First-principles data

amorphous In-Ga-Zn-O (In:Ga:Zn = 5:1:6), Zn atom (bonded to 4 O at 1.89 to 2.08 Å), defect-free, melt-quenched sample 6; HSE06 on r2SCAN geometries (remark: such values missed their lab check; a learned potential made the glass); QCC C_Q for Zn-67: 18.1 MHz
amorphous InGaZnO4, Zn atom (bonded to 4 O; 3.08 Å from the defect) at interstitial H (charge +1; as a hydroxyl; nearest metals In at 2.5 Å, Zn at 2.5 Å, Zn at 2.5 Å, Ga at 2.8 Å and Zn at 3.1 Å); LAK on r2SCAN geometries (remark: such values missed their lab check; a learned potential made the glass); QCC C_Q for Zn-67: -18.6 MHz